Computed values

crystal & space group & system & method & remark & activation energy of diffusion at a fixed vacancy concentration [eV] \\
\hline
ZrSi2 & Cmcm & Hf migration by the vacancy mechanism, on Zr's site, paired with a vacancy of Zr, axes c < a < b & PBEsol on r²SCAN geometries & the same calculation in r2SCAN missed its lab check & 5.50 \\
ZrC & Fm-3m & Ta migration by the vacancy mechanism, on Zr's site, paired with a vacancy of Zr & RPBE on r²SCAN geometries & the same calculation in r2SCAN missed its lab check; a lower path may be missing & 5.06 \\